Simulation summary

At the r²SCAN level, AlB₃N₄ in Imm2 (remark: doubtful) shows a hole mass (harmonic mean over directions) of 1.134 m_e.
According to TASK, Sb₂TeO₆ in Aea2 (remark: doubtful) has a hole mass (harmonic mean over directions) of 1.281 m_e.
According to r²SCAN, Ag₂SiSe₃ in Cmc2₁ has a hole mass (harmonic mean over directions) of 0.750 m_e.
At the r²SCAN+D3(BJ) level, SrAu₂F₁₂ in P-4m2 (remark: doubtful) shows a hole mass (harmonic mean over directions) of 3.818 m_e.